Simulation summary

Compound, Symmetry, Method, Remark, net magnetic moment μ [μB/atom]
Au₃PdCr, Cmcm, r²SCAN, -, 0.0
Os₂NaP₂, I4/mmm, r²SCAN, -, 0.0
Ni₁₁Ca₃B₄, P6/mmm, r²SCAN, -, 0.0
BaAg5, P6/mmm, r2SCAN+rVV10, -, 0.0
AlZn₂AsTe₂, P3m1, r2SCAN+rVV10, -, 0.0
CaIn2S4, P3m1, r²SCAN, -, 0.0
Zr₂Mg₇S₁₁, C2/m, r2SCAN+rVV10, -, 0.0
zircon-type CrHoO₄, -, r2SCAN+U, 4f moments left out; the magnetic order is undecided, 0.2